compound, space group, functional, V/N [Å^3/atom]
Cs2TlGaCl6, Fm-3m, GGA-PBEsol, 30.6